First-principles data

Task: estimate the PBEsol result for Cu on Ru's site at the prismatic ⟨a⟩ edge dislocation in Ru (space group P63/mmc) (Burgers vector 1/3⟨11-20⟩, line along [0001], glide plane (1-100), one defect per 8.5 Å of line) (remark: the same calculation in r2SCAN missed its lab check in other metals).
Answer: binding energy to the dislocation (positive if they attract) 0.86 eV

Q: What does ωB97M-V//PBE0-D3(BJ) give for the gas-phase reaction Bi(OH)2 → Bi(OH) + OH (remark: not checked against measurements)?
A: The bond dissociation enthalpy at 298 K is 259.8 kJ/mol, the Gibbs energy of reaction at 298 K and 1 bar is 222 kJ/mol, the Gibbs energy of reaction at 500 K and 1 bar is 195 kJ/mol and the Gibbs energy of reaction at 700 K and 1 bar is 169 kJ/mol.

Q: What does scalar-relativistic LDA give for a free pair of neutral strontium and lead atoms (lowest electronic state found, relative to the separate atoms) (remark: not checked against measurements)?
A: The interaction energy (0.35 Å apart) is 10531.3 eV, the interaction energy (0.4 Å apart) is 7264.8 eV, the interaction energy (0.45 Å apart) is 5098.5 eV, the interaction energy (0.5 Å apart) is 3642.1 eV, the interaction energy (0.6 Å apart) is 1997.8 eV and the interaction energy (0.7 Å apart) is 1177.4 eV.

Task: estimate the CCSD(T)//PBE0-D3(BJ) result for the gas-phase reaction SiI3OCH3 → SiHI3 + HCHO (remark: the same calculation in ωB97M-V missed its lab check on main-group barriers).
Answer: activation enthalpy at 298 K (one step) 327.8 kJ/mol

Q: What does transition-state theory on rev-vdW-DF2//r²SCAN+rVV10 give for the reaction O-H* + HfCp(NMe2)3 → O-Hf(C5H5)(NMe2)2* + HNMe2 (HfCp(NMe2)3 = (cyclopentadienyl)tris(dimethylamido)hafnium) at a full inhibitor layer of methanesulfonic acid (bound by MeSO3H + OH* → CH3SO3* + H2O; 3.4 per nm²) on amorphous SiO2 surface bearing 4.1 OH groups per nm² (1.45 nm² cell, gas at 10 Pa) (remark: not checked against measurements; from a constrained structure, not a true saddle; one patch of a glass that a learned potential made; the slab has a lower form; with estimated vibrations)?
A: The log10 of the rate constant of the reaction from the adsorbed state in s⁻¹ (250 °C) is -14.1.

Q: What does ωB97M-V without VV10//ωB97X-D3(BJ) give for gaseous TaH2Cl3 (name: trichlorodihydridotantalum) (remark: not checked against measurements)?
A: The mean static electronic polarizability is 13.2 Å³.

Task: estimate the r²SCAN+rVV10 result for the clean monoclinic HfO2(-111) surface after O-to-S exchange at 10.7 sites per nm² (1.31 nm² cell) (remark: a rebuilt layer, which a real surface needn't reach).
Answer: number of broken back bonds in the cell 4

Q: What does transition-state theory on HSE06-D3(BJ)//r²SCAN+rVV10 with a CCSD(T) cluster correction give for the reaction H(g) + Cl* → HCl(g) (abstraction by a radical) at a surface Si atom on Cl-passivated Si(001)-(2×1) with one C atom immediately below the reaction site (2.36 nm² cell) (remark: r2SCAN+rVV10 missed its lab check on barriers)?
A: The log10 of the rate of crossing the barrier in s⁻¹ (from the gas at 1 Torr, per free site, 400 °C) is 1.6, the log10 of the rate of crossing the barrier in s⁻¹ (from the gas at 1 Torr, per free site, 600 °C) is 2.6, the log10 of the rate of crossing the barrier in s⁻¹ (from the gas at 1 Torr, per free site, 800 °C) is 3.2 and the log10 of the rate of crossing the barrier in s⁻¹ (from the gas at 1 Torr, per free site, 1000 °C) is 3.6.